Calculated properties

reaction Al(C2H5)3* → Al(C2H5)2* + C2H5* on Al/Ni-terminated NiAl(110) precovered with 3.0 Me-amd per nm², 1.64 nm² cell, Me-amd: N,N'-dimethylacetamidinate / rev-vdW-DF2 (remark: the barrier may be too high, as the path starts above the reactants' lowest state) / stretched Al-C bond length in the TS geometry (bond breaking) 2.99 angstrom / abs(ν_imag) at the TS, rigid slab 86 cm⁻¹ / net atomic Bader charges summed over the adsorbate in the transition state -0.26 e / ΔZPE‡ (forward) 0.03 eV